{"formula": "monoclinic ZrO2(-111) hydroxylated to 4.5 bridged OH groups/nm²", "case": "Zr atom (in C7H11NZr; bonded to N and 5 C, and to 3 O of the surface) of the adsorbed product of the step O-H* + O-Zr(C5H5)(NMe2)2* → (O)2Zr(C5H5)(NMe2)* + HNMe2 (earlier: ZrCp(NMe2)3 binds at O-H and loses NMe2 as HNMe2), coverage 0.75 × 10¹⁴ cm⁻²", "xc": "r2SCAN+rVV10", "remark": "the product may have lower forms", "bonded Zr–N distance [Å]": 2.23, "shortest Zr–C bond length [Å]": 2.54, "longest Zr-C bond distance [Å]": 2.58, "closest Zr–O contact distance to the surface [Å]": 1.95, "longest Zr–O bond length to the surface [Å]": 2.53, "Δz above the uppermost heavy atom of the adsorbate-free surface [Å]": 1.1}